DFT results

Nb2CN in Fd-3m, no. 227 by DFT (LDA) (remark: doubtful: it includes the strain energy of another functional's geometry) -> relative energy E_rel (reference: P4/mmm ordering) -20.30 meV/atom
ordered PbS0.25Se0.75 in Imma, no. 74 by revPBE (remark: doubtful: it includes the strain energy of another functional's geometry) -> relative energy E_rel (reference: P4/mmm ordering) -0.707 meV/atom